Calculated properties

crystal & space group & case & method & remark & result & expt. \\
\hline
UScS3 & Cmcm & - & AM05 & - & density of states within about 0.4 eV of the Fermi level 1.387 states/eV per atom; spin polarisation near the Fermi level 81.57 %; largest spin moment on one atom 2.237 μB & - \\
Mo1 O2 & R3m, No. 160 & phosphorus on the oxygen site (site 1 of 2), 1 in every 24 substituted & r2SCAN+D3(BJ) & - & lattice constant a 2.830 Å; lattice constant c 15.27 Å; mean distance from the doped site to its 3 nearest neighbours 2.366 Å; change in volume per atom 4.709 % & - \\
Nb1 S2 Se2 Sn1 & C2/m, No. 12 & two-dimensional crystal, 1-layer slab & LDA & - & density of states within about 0.2 eV of the Fermi level 0.443 states/eV per atom & - \\
Cd1 S1 & R3m, No. 160 & (11$\bar{2}$0) surface plane, 8.2 Å thick film & N12-SX & - & calculated smallest direct gap 2.890 eV & bulk Cd1 S1 (wurtzite, P63mc): band gap 2.42 eV (at Γ) \\
SrCuMnTe3 & P21/m & - & r2SCAN+rVV10 & doubtful: it includes the strain energy of another functional's geometry & formation energy -0.84 eV/atom & - \\
Al5P4As & Cm & (010) surface, 3.9 Å film & HISS & - & ionization potential 6.76 eV & - \\
Ga1 Ni1 Ta1 & P$\bar{6}$2m, No. 189 & - & r2SCAN & - & volume 14.1 Å³/atom & - \\
stannite Cu2CdSnSe4 & I-42m & Te substituting for Se, 1 in 16 & rev-vdW-DF2 & doubtful: it includes the strain energy of another functional's geometry & substitution energy 0.43 eV & - \\